DFT results

Compound & Case & Functional & Remark & Result \\
\hline
clean Si(111)-2×2 with adatoms & reaction SiH3CH3(g) → SiH2CH3* + H* (dissociative adsorption; SiH2CH3 goes to the Si rest atom and H to the Si adatom) at an adatom and the nearest rest atom (bare Si and bare Si), 1.54 nm² cell & rev-vdW-DF2//r2SCAN+rVV10 & r2SCAN+rVV10 missed its lab check on barriers & activation barrier from the adsorbed state 0.77 eV; ΔE$_{TS}$ with reactants at infinite separation as reference 0.43 eV; reverse barrier 2.21 eV; energetic span δE, max(E$_j$ − E$_i$) with state j after state i 0.77 eV \\
amorphous SiO2 with 4.1 OH per nm² & reaction O-H* + (O)2TaCl3* → (O)3TaCl2* + HCl (later ligand exchange; following O-H* + TaCl5 → O-TaCl4* + HCl and then O-H* + O-TaCl4* → (O)2TaCl3* + HCl; the grafted Ta is bonded to two O of the surface), 1.45 nm² cell & RPBE//r2SCAN+rVV10 & r2SCAN+rVV10 missed its lab check on barriers; may be largely strain; one patch of a glass that a learned potential made & activation energy 1.30 eV; activation energy of the reverse reaction starting from the adsorbed products 0.55 eV \\